DFT results

Task: estimate the revPBE result for a (111)-oriented surface of FeIr<sub>3</sub> (Pm-3m) (4.3 Å thick film) (remark: doubtful).
Answer: density of states within about 0.2 eV of the Fermi level 1.958 states/eV per atom

Task: estimate the DFT-LDA result for a (11-20)-oriented surface of LiAlPI (R3m) (4.2 Å thick film) (remark: doubtful: the cells may differ in a second way, such as a distortion that only some of them made, so their differences needn't come from the stated change).
Answer: ionization energy 5.48 eV

Q: What does vdW-DF-cx give for InCo (Pm-3m)?
A: The density of states within about 0.2 eV of the Fermi level is 0.774 states/eV per atom, the mean Fermi velocity is 2.698 10⁵ m/s, the spin polarisation near the Fermi level is 23.76 % and the largest spin moment on one atom is 0.185 μB.

Task: estimate the LAK result for an As atom occupying a Ge lattice site (next to 3 Co and 6 Ti) in Ti<sub>3</sub>Co<sub>3</sub>Ge<sub>2</sub>Si (P-6) (doped with 16.7% arsenic).
Answer: density of states within about 0.4 eV of the Fermi level 0.686 states/eV per atom

Q: What does GGA-PBEsol give for an isolated sheet of Sb<sub>3</sub>GaS<sub>4</sub>Te<sub>2</sub>?
A: The mean distance to the nearest neighbour is 2.600 Å, the height between the outermost atoms is 6.173 Å, the lattice constant a is 3.888 Å, the lattice constant b is 7.166 Å and the mean distance from S to its 3 nearest neighbours is 2.650 Å.

Q: What does GGA-PBEsol give for a (100)-oriented surface of t-zirconium dioxide (5.4 Å thick film)?
A: The theoretical band gap is 2.59 eV.
In experiments on bulk ZrO2 (tetragonal, P42/nmc), the band gap is 5.8 eV.

Q: What does GGA-PBE give for ordered SnS<sub>1.25</sub>Te<sub>0.75</sub> (R3m)?
A: The elastic constant C33 is 51.39 GPa, the elastic constant C44 is 13.22 GPa, the highest zone-centre vibration of the computed cell is 286.1 cm⁻¹, the Poisson's ratio (Hill average) is 0.349, the longitudinal speed of sound in a polycrystal is 2.976 km/s and the transverse speed of sound in a polycrystal is 1.434 km/s.

Task: estimate the GGA-PBE result for an isolated sheet of chromium(III) chloride.
Answer: ionization energy 6.55 eV

Q: What does GGA-PBE give for a (110)-oriented surface of Ti<sub>2</sub>ZnSi (Pmmm) (4.5 Å thick film)?
A: The surface energy is 1.55 J/m².

Q: What does GGA-PBE give for CoPt<sub>2</sub>Ni (Pmmm)?
A: The lowest optical phonon at the zone centre (negative if imaginary) is 81.34 cm⁻¹.

Q: What does r²SCAN give for Hf<sub>2</sub>TaW<sub>2</sub>C<sub>5</sub> (C2/m)?
A: The formation energy is -0.58 eV per atom.

Task: estimate the DFT-LDA result for In2SeS (P-3m1) (remark: doubtful: it includes the strain energy of another functional's geometry).
Answer: formation energy -0.55 eV per atom

Task: estimate the DFT-LDA result for the (110) surface of thortveitite (Sc2Si2O7) (C2/m) (10.2 Å film) (remark: doubtful: it includes the strain energy of another functional's geometry).
Answer: surface energy 1.30 J/m²

Task: estimate the GGA-PBEsol result for the (110) surface of TiCu2Al (P4mm) (6.2 Å film) (remark: doubtful: it includes the strain energy of another functional's geometry).
Answer: surface energy 1.98 J/m²

Q: What does GGA-PBE give for MgZrO3 (R-3) (remark: doubtful)?
A: The volume is 11.9 Å³ per atom.

Task: estimate the GGA-PBEsol result for a Cu atom occupying a Ru lattice site in RuIrCo<sub>3</sub> (Cm) (doped with 25% copper).
Answer: lattice constant a 8.362 Å, lattice constant b 2.576 Å, lattice constant c 6.204 Å, mean distance from the doped site to its 12 nearest neighbours 2.548 Å and change in volume per atom -0.377 %